Computed values

1. He–Kr pair (neutral atoms, isolated), lowest electronic state found: scalar-relativistic r²SCAN highest occupied molecular orbital energy at a separation of 1.3 Å -4.74 eV, highest occupied molecular orbital energy at a separation of 1.4 Å -5.64 eV, highest occupied molecular orbital energy at a separation of 1.5 Å -6.45 eV, highest occupied molecular orbital energy at a separation of 1.6 Å -7.15 eV, highest occupied molecular orbital energy at a separation of 1.8 Å -8.19 eV, highest occupied molecular orbital energy at a separation of 2 Å -8.82 eV
2. an isolated pair of neutral Fe and Ga atoms, lowest electronic state found: scalar-relativistic r²SCAN highest occupied molecular orbital energy at a separation of 1.2 Å -3.98 eV, highest occupied molecular orbital energy at a separation of 1.3 Å -4.07 eV, highest occupied molecular orbital energy at a separation of 1.4 Å -4.17 eV, highest occupied molecular orbital energy at a separation of 1.5 Å -3.97 eV, highest occupied molecular orbital energy at a separation of 1.6 Å -3.67 eV, highest occupied molecular orbital energy at a separation of 1.8 Å -3.35 eV
3. Li–Kr pair (neutral atoms, isolated), lowest electronic state found: scalar-relativistic r²SCAN highest occupied molecular orbital energy at a separation of 0.8 Å -3.04 eV, highest occupied molecular orbital energy at a separation of 0.9 Å -3.26 eV, highest occupied molecular orbital energy at a separation of 1 Å -3.24 eV, highest occupied molecular orbital energy at a separation of 1.1 Å -3.10 eV, highest occupied molecular orbital energy at a separation of 1.2 Å -2.97 eV, highest occupied molecular orbital energy at a separation of 1.3 Å -2.87 eV
4. K–Ag pair (neutral atoms, isolated), lowest electronic state found: scalar-relativistic r²SCAN highest occupied molecular orbital energy at a separation of 1.2 Å -3.55 eV, highest occupied molecular orbital energy at a separation of 1.3 Å -3.46 eV, highest occupied molecular orbital energy at a separation of 1.4 Å -3.43 eV, highest occupied molecular orbital energy at a separation of 1.5 Å -3.43 eV, highest occupied molecular orbital energy at a separation of 1.6 Å -3.47 eV, highest occupied molecular orbital energy at a separation of 1.8 Å -3.57 eV